Simulation summary

hybrid DFT (HSE06) predicts that Cr_Al in alpha-alumina in R3̄c (charge +1, spin 1, about C1 symmetry) has a net spin on all the Al atoms of 0.02 electrons, a net spin on all the Cr atoms of 1.95 electrons and a net spin on all the O atoms of 0.03 electrons.